Relaxed structures from a DFT study of In on Al's site near the interface of amorphous Al2O3 on amorphous InGaZn4O7

They can include metastable forms and reference structures, such as a clean host or a free molecule. Learned potentials proposed many of the starting structures, and made any amorphous part.

A periodic cell (Al51Ga11In12O155Zn44), relaxed in r2SCAN:
273
Lattice="11 0 0 0 11 0 0 0 25.5228" pbc="T T T"
Zn 3.672 4.597 0.032
Zn 0.331 0.944 0.122
O 8.425 7.648 0.139
Al 3.706 1.418 0.204
O 5.678 4.125 0.165
O 2.304 0.4 0.291
Al 10.589 4.434 0.381
Zn 2.181 7.061 0.386
Zn 5.085 8.647 0.405
Ga 6.698 0.511 0.532
In 7.325 5.714 0.543
O 7.038 9.736 0.613
O 3.209 8.86 0.819
Zn 10.194 7.274 0.861
O 2.991 5.702 1.44
Zn 8.656 2.275 1.471
O 5.999 7.187 1.473
O 4.113 1.901 1.845
O 10.393 1.483 1.919
O 7.791 4.017 2.087
O 0.843 7.564 2.091
In 7.743 8.423 2.135
O 6.938 1.368 2.15
O 10.841 4.434 2.168
In 5.768 3.212 2.354
Zn 4.44 6.541 2.445
O 8.965 6.673 2.51
Zn 1.369 5.653 2.584
Zn 2.357 8.888 2.658
Zn 10.746 10.874 2.896
O 9.53 9.37 2.989
Ga 3.069 0.93 3.073
O 1.695 10.646 3.145
Zn 0.337 2.715 3.176
O 4.869 4.881 3.348
In 9.012 4.843 3.629
Zn 10.511 7.725 3.631
O 3.782 7.918 3.667
O 6.947 9.538 3.677
O 2.176 2.415 3.812
Zn 6.335 0.603 3.856
O 4.432 10.967 3.853
O 5.531 2.506 4.429
O 1.958 5.444 4.453
Zn 5.245 8.976 4.478
Ga 8.649 9.999 4.63
O 10.224 3.349 4.726
In 3.433 3.825 4.693
O 10.3 0.128 4.873
Zn 5.736 5.763 4.864
O 0.943 8.351 4.893
O 9.971 6.274 5.09
Zn 2.612 7.267 5.117
O 7.581 5.032 5.234
Zn 1.049 10.305 5.301
O 7.671 0.42 5.367
O 6.371 7.382 5.609
Zn 4.344 0.565 5.715
In 0.395 4.803 5.777
O 8.949 8.611 5.804
Zn 9.469 1.578 5.925
Ga 8.148 6.846 5.944
O 4.659 4.66 6.112
O 2.497 0.264 6.208
In 6.496 3.252 6.186
O 5.053 9.766 6.249
O 1.878 3.583 6.669
In 10.767 7.937 6.66
O 3.3 7.713 6.853
Zn 6.663 10.795 6.933
Zn 1.563 1.656 7.047
O 5.447 1.468 7.072
O 8.241 2.479 7.139
Zn 5.406 8.154 7.276
O 0.822 9.518 7.442
Zn 2.916 9.605 7.395
O 0.616 6.154 7.455
O 10.749 1.501 7.607
O 8.776 6.895 7.759
Zn 4.707 5.114 7.994
O 6.287 4.046 8.207
Zn 2.385 6.797 8.247
O 6.784 9.589 8.431
Zn 9.736 2.878 8.546
Ga 2.007 3.846 8.533
Zn 4.264 1.195 8.589
O 5.616 6.751 8.562
Zn 0.09 10.849 8.631
Zn 7.014 2.343 8.778
O 2.598 2.132 8.905
Zn 7.32 5.631 8.879
O 3.888 10.309 8.943
Zn 10.269 5.727 8.959
O 3.147 5.13 9.147
In 8.383 8.509 9.197
O 8.817 4.478 9.342
O 0.424 4.012 9.419
O 9.551 10.16 9.68
O 5.717 1.402 9.942
O 2.365 7.748 9.862
O 8.579 2.052 10.06
Zn 5.712 10.229 10.07
O 10.429 7.177 10.242
O 1.19 10.986 10.254
O 7.538 7.074 10.444
Zn 5.533 7.288 10.411
In 2.862 9.622 10.697
Ga 8.581 0.385 10.808
In 2.16 1.715 10.987
Ga 8.436 3.689 11.098
Ga 1.073 7.288 11.053
Zn 3.47 5.125 11.23
O 6.613 3.927 11.325
O 4.779 8.853 11.258
O 7.212 10.34 11.315
Ga 5.425 2.493 11.382
Zn 0.421 4.41 11.377
Zn 10.807 10.02 11.408
O 3.722 3.203 11.529
O 3.494 0.329 11.819
O 9.617 4.952 11.83
Zn 8.988 6.961 11.755
O 1.699 5.789 12.031
O 4.939 6.151 11.952
O 1.196 8.834 12.042
O 9.783 0.445 12.184
O 0.732 2.676 12.162
O 9.402 8.671 12.643
Zn 6.477 5.317 12.755
O 8.45 2.655 12.861
Zn 4.739 7.853 12.988
Zn 7.744 9.6 13.015
O 5.645 1.638 13.115
Ga 10.182 2.007 13.132
Al 4.133 0.551 13.417
O 8.002 6.247 13.592
Zn 0.012 8.615 13.686
Zn 9.661 5.287 13.781
O 2.996 7.548 13.846
Zn 4.304 3.293 14.028
Al 1.986 6.087 13.999
Ga 7.111 2.443 14.098
Zn 1.577 2.687 14.143
O 6.347 8.343 14.096
O 2.708 4.44 14.198
O 0.195 6.687 14.182
O 3.207 1.679 14.296
O 6.183 4.092 14.314
O 4.233 9.996 14.326
O 0.204 1.253 14.409
O 10.499 3.725 14.382
O 7.206 10.668 14.585
O 1.241 9.645 14.834
Al 2.859 8.93 14.918
Al 7.576 7.325 14.953
Al 5.795 9.779 15.243
Al 0.361 0.013 15.56
O 7.799 1.917 15.746
O 9.064 7.818 15.813
O 1.783 6.02 15.936
O 9.701 10.428 15.943
Al 8.125 0.207 15.959
Al 5.881 4.798 16.037
O 4.327 5.715 15.962
Al 0.145 6.732 16.011
O 4.589 3.277 16.132
Al 10.739 3.784 16.099
Al 2.937 4.464 16.112
O 1.475 3.271 16.238
O 6.805 6.398 16.209
O 5.318 0.182 16.544
O 10.085 5.428 16.567
O 3.192 8.404 16.555
O 6.418 8.94 16.687
O 7.383 4.176 16.974
O 0.32 8.206 17.032
Al 9.716 8.969 16.957
O 0.869 0.572 17.069
Al 4.834 1.818 17.079
O 9.825 2.889 17.245
Al 3.518 6.513 17.37
Al 1.604 2.028 17.523
Al 7.944 2.543 17.517
Al 8.533 5.393 17.528
O 7.724 0.083 17.713
Al 6.413 7.486 17.774
Al 1.912 8.64 17.79
O 3.279 1.565 17.906
O 3.036 4.758 17.894
Al 6.078 10.28 17.968
O 6.159 2.363 18.191
O 5.034 6.544 18.387
O 7.782 6.642 18.545
O 2.437 7.205 18.592
O 9.422 9.448 18.646
O 2.249 10.04 18.756
O 1.073 2.98 18.911
O 5.912 8.843 19.046
O 8.78 1.926 19.117
Al 10.179 3.116 19.088
O 9.162 4.623 19.097
Al 8.91 0.156 19.227
Al 3.345 0.347 19.183
O 5.1 0.165 19.318
Al 2.479 4.236 19.462
Al 5.745 3.145 19.701
O 3.953 3.202 20.035
O 1.09 5.353 20.032
O 0.695 8.403 19.988
O 6.449 4.747 20.061
Al 8.17 5.681 20.147
Al 5.168 5.978 20.052
Al 9.98 8.567 20.059
O 10.695 0.212 20.237
Al 1.99 7 20.293
Al 1.254 10.086 20.351
O 9.268 7.084 20.484
Al 4.962 8.712 20.548
O 3.53 5.69 20.615
O 7.735 10.794 20.564
O 2.478 0.418 20.713
Al 6.089 0.384 20.879
O 10.514 3.062 20.935
O 3.221 8.442 20.918
O 5.864 2.114 21.134
O 5.792 7.226 21.153
Al 0.554 4.411 21.39
Al 10.674 1.423 21.576
O 9.601 9.251 21.68
O 5.241 10.036 21.68
Al 4.178 2.725 21.786
O 2.215 3.825 21.889
O 8.391 5.589 22.034
O 1.735 6.735 22.13
Al 9.002 7.348 22.218
O 1.186 9.767 22.243
Al 8.381 10.464 22.254
Al 2.392 0.267 22.485
O 9.196 1.136 22.49
Al 3.267 5.501 22.481
Al 2.739 8.27 22.704
O 3.885 1.263 22.756
O 0.996 1.381 22.798
O 4.667 4.179 22.759
O 7.574 8.07 22.916
O 6.816 0.356 22.994
O 10.798 4.806 22.978
Al 5.879 7.362 23.023
O 4.094 7.059 23.107
Al 8.96 4.595 23.329
O 7.535 3.41 23.355
O 10.373 7.518 23.359
Al 10.669 9.345 23.379
Al 5.076 10.627 23.43
Al 7.891 1.687 23.547
O 3.275 9.962 23.572
Al 0.783 6.408 23.699
In 1.587 3.18 23.809
Al 6.026 4.291 23.881
O 8.96 9.953 23.926
O 2.348 5.26 24.081
O 6.445 5.978 24.054
O 5.755 8.937 24.139
O 1.776 8.014 24.294
Al 7.688 8.895 24.557
O 0.4 10.096 24.88
O 3.224 2.867 24.971
O 5.099 0.497 25.111
O 9.011 4.757 25.115
Al 2.168 9.736 25.086
O 0.128 2.901 25.244
O 8.031 1.52 25.277
O 0.329 5.985 25.456

A periodic cell (Al51Ga11In12O155Zn44, charge -1, net moment 1 μB), relaxed in r2SCAN:
273
Lattice="11 0 0 0 11 0 0 0 25.5228" pbc="T T T"
Zn 3.668 4.588 0.04
Zn 0.322 0.929 0.132
O 8.418 7.641 0.124
O 2.296 0.4 0.248
Al 3.703 1.411 0.195
O 5.669 4.118 0.151
Al 10.581 4.42 0.374
Zn 2.155 7.063 0.406
Zn 5.073 8.63 0.409
Ga 6.687 0.5 0.534
In 7.324 5.7 0.562
O 7.034 9.727 0.611
O 3.195 8.858 0.813
Zn 10.177 7.251 0.865
O 2.984 5.695 1.436
Zn 8.647 2.261 1.476
O 5.985 7.181 1.468
O 4.107 1.885 1.834
O 10.384 1.456 1.904
O 6.93 1.352 2.149
O 7.772 3.995 2.079
O 0.836 7.546 2.083
In 7.734 8.409 2.141
O 10.837 4.415 2.156
In 5.754 3.193 2.376
Zn 4.437 6.521 2.454
O 8.931 6.633 2.469
Zn 1.366 5.625 2.592
Zn 2.354 8.876 2.67
Zn 10.739 10.855 2.901
O 9.53 9.336 3.006
Ga 3.068 0.923 3.079
O 1.693 10.639 3.126
Zn 0.327 2.697 3.173
O 4.86 4.864 3.36
In 8.996 4.823 3.625
Zn 10.523 7.703 3.629
O 3.782 7.908 3.666
O 6.953 9.525 3.69
O 2.168 2.406 3.804
O 4.439 10.948 3.836
Zn 6.351 0.579 3.855
O 5.517 2.473 4.45
O 1.944 5.441 4.463
Zn 5.232 8.982 4.48
O 10.207 3.331 4.718
In 3.412 3.819 4.724
Ga 8.66 9.982 4.652
O 10.307 0.115 4.874
Zn 5.734 5.765 4.869
O 0.961 8.36 4.88
O 9.953 6.292 5.067
Zn 2.616 7.25 5.123
O 7.575 5.023 5.235
Zn 1.074 10.319 5.297
O 7.679 0.411 5.373
O 6.381 7.387 5.608
Zn 4.376 0.615 5.689
In 0.372 4.796 5.787
Zn 9.475 1.586 5.911
Ga 8.158 6.841 5.946
O 8.948 8.628 5.872
O 4.671 4.658 6.121
O 2.528 0.292 6.185
In 6.504 3.259 6.19
O 5.034 9.777 6.256
O 1.895 3.585 6.67
In 10.8 7.963 6.653
O 3.319 7.704 6.853
Zn 6.663 10.79 6.935
Zn 1.566 1.661 7.032
O 5.471 1.469 7.093
O 8.249 2.478 7.142
Zn 5.419 8.144 7.267
O 0.871 9.538 7.433
Zn 2.979 9.623 7.352
O 0.617 6.172 7.457
O 10.758 1.498 7.606
O 8.746 6.847 7.77
Zn 4.71 5.111 8
O 6.287 4.038 8.226
Zn 2.392 6.804 8.248
O 6.78 9.582 8.433
Zn 9.737 2.882 8.534
Ga 2.012 3.847 8.533
Zn 4.265 1.197 8.586
O 5.614 6.749 8.57
Zn 0.102 10.845 8.623
Zn 7.014 2.324 8.769
O 2.608 2.138 8.926
Zn 7.324 5.625 8.87
Zn 10.27 5.725 8.943
O 3.899 10.312 8.949
O 3.151 5.127 9.163
In 8.388 8.493 9.162
O 0.431 4.011 9.426
O 8.823 4.473 9.355
O 9.557 10.143 9.679
O 2.385 7.733 9.879
O 5.715 1.397 9.951
O 8.584 2.042 10.061
Zn 5.716 10.226 10.069
O 10.441 7.16 10.251
O 1.191 10.981 10.259
O 7.542 7.083 10.45
Zn 5.539 7.292 10.413
In 2.865 9.621 10.687
Ga 8.587 0.373 10.8
In 2.16 1.714 10.99
Ga 8.442 3.682 11.092
Ga 1.083 7.275 11.057
Zn 3.476 5.124 11.218
O 6.621 3.916 11.341
O 4.781 8.854 11.266
O 7.207 10.353 11.327
Ga 5.434 2.485 11.386
Zn 0.422 4.408 11.373
Zn 10.809 10.003 11.394
O 3.737 3.205 11.586
Zn 8.996 6.956 11.743
O 3.484 0.324 11.831
O 9.619 4.944 11.84
O 1.705 5.781 12.049
O 4.942 6.147 11.957
O 1.197 8.824 12.047
O 9.787 0.428 12.184
O 0.734 2.672 12.173
O 9.4 8.656 12.658
Zn 6.484 5.316 12.752
O 8.455 2.645 12.87
Zn 4.735 7.848 12.983
Zn 7.745 9.593 13.009
O 5.646 1.625 13.126
Ga 10.183 1.99 13.124
Al 4.128 0.548 13.424
O 8.002 6.238 13.603
Zn 0.016 8.608 13.684
Zn 9.663 5.284 13.782
O 2.998 7.542 13.857
Zn 4.292 3.296 13.98
Al 1.989 6.081 14
Ga 7.108 2.438 14.097
Zn 1.572 2.682 14.144
O 6.34 8.334 14.101
O 2.701 4.434 14.212
O 0.202 6.682 14.2
O 3.204 1.676 14.308
O 6.178 4.084 14.311
O 4.229 9.993 14.332
O 0.194 1.252 14.42
O 10.505 3.728 14.39
O 7.207 10.653 14.59
O 1.241 9.643 14.839
Al 2.857 8.928 14.92
Al 7.571 7.318 14.954
Al 5.792 9.769 15.241
Al 0.359 0.008 15.563
O 7.794 1.907 15.749
O 9.048 7.814 15.827
O 9.701 10.423 15.949
Al 8.123 0.199 15.96
Al 5.878 4.787 16.028
O 4.328 5.706 15.964
O 1.797 6.019 15.956
Al 0.157 6.722 16.023
O 4.585 3.27 16.127
Al 10.739 3.781 16.104
Al 2.948 4.443 16.114
O 1.474 3.265 16.245
O 6.804 6.388 16.214
O 5.314 0.175 16.545
O 10.088 5.425 16.581
O 3.188 8.402 16.558
O 6.403 8.93 16.69
O 7.381 4.169 16.968
O 0.317 8.202 17.035
Al 9.712 8.963 16.957
O 0.865 0.565 17.074
Al 4.829 1.811 17.072
O 9.823 2.883 17.245
Al 3.501 6.501 17.362
Al 1.601 2.021 17.527
Al 7.94 2.538 17.514
Al 8.522 5.394 17.523
O 7.72 0.069 17.713
Al 6.401 7.477 17.773
Al 1.909 8.635 17.792
O 3.277 1.557 17.905
O 3.038 4.742 17.899
Al 6.072 10.272 17.969
O 6.155 2.355 18.185
O 5.019 6.541 18.385
O 7.769 6.635 18.549
O 2.426 7.194 18.589
O 9.419 9.439 18.646
O 2.248 10.034 18.756
O 1.068 2.97 18.916
O 5.906 8.836 19.046
O 8.773 1.917 19.113
Al 10.172 3.109 19.087
O 9.151 4.615 19.093
Al 8.904 0.147 19.226
Al 3.344 0.341 19.184
O 5.098 0.16 19.321
Al 2.477 4.227 19.47
Al 5.739 3.132 19.697
O 3.949 3.187 20.034
O 1.08 5.346 20.027
Al 5.159 5.966 20.046
O 0.691 8.398 19.983
O 6.439 4.735 20.053
Al 8.162 5.673 20.145
Al 9.977 8.559 20.058
O 10.689 0.208 20.231
Al 1.983 6.991 20.29
Al 1.248 10.081 20.35
O 9.266 7.075 20.48
Al 4.956 8.698 20.547
O 3.521 5.675 20.608
O 7.731 10.783 20.561
O 2.473 0.41 20.711
Al 6.087 0.373 20.889
O 10.503 3.055 20.931
O 3.216 8.428 20.914
O 5.864 2.105 21.131
O 5.786 7.211 21.147
Al 0.544 4.403 21.387
Al 10.666 1.416 21.574
O 9.597 9.245 21.674
O 5.235 10.021 21.678
Al 4.18 2.714 21.785
O 2.206 3.815 21.877
O 8.381 5.582 22.027
O 1.73 6.725 22.123
Al 8.994 7.339 22.214
O 1.177 9.762 22.236
Al 8.374 10.451 22.253
Al 2.385 0.257 22.484
O 9.187 1.126 22.484
Al 3.261 5.488 22.479
O 3.882 1.25 22.747
O 4.664 4.172 22.748
Al 2.737 8.255 22.703
O 0.991 1.374 22.786
O 7.566 8.073 22.902
O 6.807 0.347 22.979
O 10.786 4.802 22.968
Al 5.877 7.35 23.021
O 4.091 7.045 23.098
O 7.526 3.401 23.344
Al 8.948 4.589 23.326
O 10.369 7.509 23.348
Al 10.662 9.335 23.377
Al 5.07 10.608 23.43
Al 7.881 1.679 23.543
O 3.269 9.946 23.56
Al 0.779 6.397 23.698
In 1.585 3.169 23.807
Al 6.02 4.288 23.881
O 8.953 9.944 23.921
O 6.45 5.972 24.044
O 2.339 5.246 24.07
O 5.747 8.924 24.137
O 1.772 7.999 24.287
Al 7.681 8.886 24.557
O 0.391 10.079 24.874
O 3.232 2.861 24.954
O 5.093 0.484 25.1
O 9.003 4.745 25.108
Al 2.16 9.726 25.079
O 0.119 2.89 25.229
O 8.018 1.508 25.271
O 0.318 5.973 25.445

A periodic cell (Al51Ga11In12O155Zn44), relaxed in r2SCAN:
273
Lattice="11 0 0 0 11 0 0 0 25.5228" pbc="T T T"
O 2.165 0.355 0.02
Al 3.634 1.339 0.147
Zn 3.655 4.519 0.07
O 5.63 4.056 0.214
O 8.55 7.751 0.163
Zn 0.467 1.181 0.362
Al 10.585 4.589 0.434
Zn 2.25 6.982 0.357
Zn 10.5 7.898 0.421
Zn 5.069 8.647 0.365
Ga 6.645 0.495 0.517
O 7.013 9.731 0.584
In 7.456 5.787 0.669
O 3.19 8.861 0.792
O 5.962 7.219 1.414
Zn 8.627 2.248 1.46
O 2.985 5.655 1.472
O 4.029 1.805 1.798
O 10.38 1.488 1.977
O 6.877 1.332 2.136
O 7.785 3.916 2.104
O 0.835 7.618 2.086
In 7.734 8.436 2.121
O 10.813 4.506 2.219
In 5.729 3.179 2.316
Zn 4.462 6.535 2.427
O 8.573 6.546 2.542
Zn 1.343 5.721 2.593
Zn 2.354 8.889 2.639
Zn 10.737 10.837 2.92
O 9.523 9.325 3.003
Ga 3.056 0.932 3.125
O 1.686 10.667 3.054
Zn 0.317 2.771 3.209
O 4.877 4.872 3.336
Zn 10.501 7.683 3.568
O 3.779 7.914 3.649
In 8.935 4.809 3.655
O 6.939 9.555 3.67
O 2.158 2.432 3.823
Zn 6.312 0.597 3.86
O 4.411 10.953 3.88
O 5.492 2.5 4.416
O 1.948 5.462 4.456
Zn 5.243 8.964 4.475
Ga 8.621 9.984 4.637
In 3.425 3.845 4.683
O 10.195 3.351 4.756
O 10.277 0.115 4.874
Zn 5.741 5.748 4.851
O 0.924 8.36 4.88
O 9.949 6.303 5.024
Zn 2.604 7.29 5.104
O 7.565 5.01 5.304
O 7.657 0.421 5.372
Zn 1.005 10.291 5.35
O 6.351 7.38 5.591
Zn 4.33 0.55 5.735
In 0.377 4.821 5.759
O 8.91 8.625 5.844
Zn 9.443 1.568 5.932
Ga 8.124 6.848 5.936
O 4.65 4.66 6.11
O 2.472 0.261 6.198
In 6.465 3.238 6.195
O 5.048 9.754 6.254
In 10.745 7.936 6.636
O 1.854 3.591 6.664
O 3.281 7.714 6.85
Zn 6.655 10.787 6.938
Zn 1.546 1.665 7.031
O 5.429 1.46 7.076
O 8.216 2.463 7.152
Zn 5.389 8.14 7.269
O 0.587 6.157 7.437
O 0.8 9.516 7.433
Zn 2.903 9.602 7.399
O 10.735 1.492 7.602
O 8.759 6.872 7.751
Zn 4.689 5.11 7.993
O 6.257 4.029 8.222
Zn 2.361 6.792 8.236
O 6.776 9.586 8.438
Zn 9.721 2.87 8.544
Ga 1.99 3.843 8.527
Zn 4.252 1.194 8.598
O 5.606 6.743 8.556
Zn 0.078 10.846 8.634
Zn 7.006 2.335 8.788
O 2.581 2.128 8.897
Zn 7.305 5.615 8.868
O 3.874 10.308 8.941
Zn 10.249 5.72 8.951
O 3.126 5.13 9.142
In 8.376 8.496 9.182
O 8.801 4.467 9.343
O 0.407 4.012 9.413
O 9.542 10.145 9.682
O 2.351 7.745 9.85
O 5.708 1.39 9.946
O 8.575 2.041 10.067
Zn 5.706 10.222 10.074
O 10.423 7.165 10.237
O 1.18 10.976 10.254
O 7.533 7.066 10.437
Zn 5.53 7.279 10.407
In 2.854 9.613 10.695
Ga 8.574 0.372 10.81
In 2.153 1.705 10.981
Ga 1.068 7.276 11.047
Ga 8.432 3.681 11.1
Zn 3.466 5.116 11.224
O 6.61 3.915 11.333
O 4.771 8.841 11.252
O 7.202 10.336 11.325
Ga 5.419 2.485 11.383
Zn 0.416 4.405 11.371
Zn 10.799 10.002 11.407
O 3.715 3.194 11.519
Zn 8.982 6.949 11.747
O 3.489 0.32 11.815
O 9.613 4.946 11.83
O 4.937 6.14 11.947
O 1.698 5.781 12.031
O 1.193 8.82 12.041
O 9.778 0.429 12.187
O 0.727 2.669 12.153
O 9.403 8.654 12.642
Zn 6.474 5.309 12.757
O 8.454 2.649 12.866
Zn 4.739 7.843 12.982
Zn 7.747 9.585 13.014
O 5.642 1.63 13.116
Ga 10.184 1.994 13.125
Al 4.129 0.543 13.412
O 8.003 6.235 13.594
Zn 0.013 8.598 13.687
Zn 9.666 5.282 13.782
O 3.002 7.538 13.852
Zn 4.307 3.278 14.035
Al 1.995 6.078 14.003
Ga 7.111 2.432 14.097
Zn 1.576 2.689 14.136
O 6.344 8.327 14.094
O 2.717 4.434 14.205
O 0.208 6.676 14.198
O 3.201 1.672 14.29
O 6.183 4.08 14.316
O 4.232 9.989 14.318
O 0.209 1.249 14.404
O 10.517 3.724 14.377
O 7.209 10.649 14.585
O 1.242 9.635 14.829
Al 2.861 8.925 14.916
Al 7.576 7.316 14.952
Al 5.791 9.767 15.237
Al 0.368 0.008 15.551
O 7.801 1.901 15.743
O 9.057 7.819 15.815
O 9.711 10.422 15.938
Al 8.13 0.192 15.954
Al 5.887 4.782 16.038
O 4.339 5.702 15.977
O 1.804 6.012 15.955
Al 0.167 6.716 16.025
O 4.588 3.26 16.137
Al 10.747 3.775 16.095
Al 2.949 4.448 16.125
O 1.483 3.264 16.241
O 6.825 6.378 16.217
O 5.319 0.169 16.537
O 10.089 5.419 16.564
O 3.197 8.413 16.557
O 6.395 8.917 16.682
Al 9.726 8.964 16.949
O 7.384 4.158 16.968
O 0.328 8.195 17.04
O 0.883 0.557 17.06
Al 4.832 1.798 17.085
O 9.837 2.868 17.231
Al 3.519 6.497 17.383
Al 1.609 2.016 17.523
Al 7.952 2.532 17.511
Al 8.526 5.387 17.512
O 7.729 0.048 17.705
Al 6.421 7.473 17.776
Al 1.923 8.647 17.789
O 3.279 1.547 17.916
O 3.053 4.739 17.912
Al 6.076 10.261 17.958
O 6.164 2.34 18.189
O 5.037 6.545 18.398
O 7.782 6.624 18.553
O 2.439 7.209 18.596
O 9.441 9.428 18.642
O 2.222 10.035 18.783
O 1.081 2.958 18.916
O 8.782 1.909 19.099
Al 10.186 3.096 19.076
O 9.162 4.596 19.072
O 5.945 8.832 19.05
Al 8.917 0.14 19.216
Al 3.33 0.336 19.204
O 5.089 0.147 19.306
Al 2.505 4.213 19.488
Al 5.752 3.112 19.703
O 1.102 5.345 20.018
Al 9.984 8.521 20.043
O 3.964 3.146 20.062
O 6.461 4.71 20.051
Al 8.181 5.64 20.138
Al 5.194 5.952 20.051
O 0.707 8.4 20.056
O 10.672 0.222 20.232
Al 2.002 6.985 20.295
Al 1.206 10.107 20.377
O 9.316 7.017 20.466
Al 5.005 8.672 20.55
O 7.736 10.791 20.545
O 3.563 5.635 20.604
O 2.463 0.395 20.744
Al 6.09 0.357 20.849
O 10.51 3.063 20.923
O 3.266 8.389 20.938
O 5.892 2.081 21.14
O 5.843 7.191 21.155
Al 0.549 4.411 21.375
Al 10.667 1.431 21.58
O 9.547 9.206 21.643
O 5.263 10.012 21.658
Al 4.23 2.672 21.813
O 2.212 3.826 21.881
O 8.39 5.557 22.024
O 1.79 6.679 22.115
Al 9.017 7.311 22.191
Al 8.382 10.472 22.226
O 1.056 9.884 22.306
Al 2.361 0.263 22.52
O 9.182 1.141 22.476
Al 3.293 5.409 22.473
Al 2.889 8.145 22.713
O 3.894 1.213 22.77
O 0.977 1.421 22.816
O 4.696 4.117 22.803
O 6.816 0.329 23.002
O 10.802 4.789 22.98
Al 5.947 7.284 23.047
O 7.617 8.003 22.961
O 4.178 6.931 23.103
O 10.412 7.486 23.302
Al 10.631 9.306 23.35
O 7.541 3.395 23.4
Al 8.941 4.601 23.359
Al 5.07 10.582 23.401
O 3.267 9.882 23.514
Al 7.883 1.669 23.551
Al 0.825 6.378 23.673
In 1.533 3.209 23.807
O 8.975 9.961 23.889
Al 6.038 4.267 23.971
O 2.364 5.222 24.089
O 6.51 5.938 24.139
O 5.758 8.9 24.098
O 1.903 7.903 24.235
Al 7.707 8.9 24.556
O 3.149 2.815 24.979
Al 2.115 9.602 25.028
O 5.043 0.425 25.098
O 9.022 4.798 25.133
O 0.286 9.593 25.084
O 8.009 1.482 25.281
O 0.146 3.031 25.339
O 0.343 6.103 25.442
